Computed values

Task: estimate the transition-state theory on rev-vdW-DF2//r²SCAN+rVV10 result for the reaction O-H* + Hf(MeCp)2Me(OMe) → O-Hf(MeCp)2(OMe)* + CH4 (Hf(MeCp)2Me(OMe) = methoxo(methyl)bis(methylcyclopentadienyl)hafnium) at a full inhibitor layer of butanethiol (bound by BuSH + OH* → C4H9S* + H2O; 3.3 per nm²) on a-HfO2 slab with 6.7 surface OH per nm² (1.19 nm² cell, gas at 10 Pa) (remark: not checked against measurements; a surface atom is drawn up, over an unknown barrier; an unconfirmed saddle; one patch of a glass that a learned potential made; with estimated vibrations).
Answer: log10 of the surface reaction rate constant relative to the adsorbed state, k in s⁻¹, T = 250 °C -15.2